First-principles data

Formula	System	Theory	Remark	Binding energy E$_{b}$ of the hafnium 4f7/2 level with respect to the vacuum level of the surface without adsorbates (calibrated to one measured line) [eV]
amorphous HfO$_{2}$ bearing 6.7 fluorine atoms per square nanometer	surface Hf atom (bonded to 3 O and 3 F, and to O of the adsorbate; 2.6 Å below the adsorbate-free surface's top heavy atom) beside intact adsorbed HCOOH, adsorbed at an areal density of 0.84/nm²	HSE06 ΔSCF on r²SCAN+rVV10 geometries	its lab check passed, but had no case like this; one small patch, and a learned potential made the glass; the surface is metastable, as it has a lower form; its calibration, in a metal, may not carry over; at best metastable, as a reacted form is lower; a bond of the surface opens; less sure for a transition metal in a compound	22.57